Calculated properties

TiNi₂Al [Fm3̄m], (001) in-plane biaxial strain of +1.6% by DFT-PBEsol → density of states within about 0.2 eV of the Fermi level 0.862 states/eV per atom, mean Fermi velocity 2.861 10⁵ m/s, energy relative to the unstrained cell 3.980 meV/atom, mean in-plane stress, positive in tension 3.085 GPa
Au₂InBi₂ [P2₁/m], +1.6% (100) biaxial strain, out-of-plane dimension fixed by DFT-PBEsol (remark: doubtful) → density of states within about 0.2 eV of the Fermi level 0.367 states/eV per atom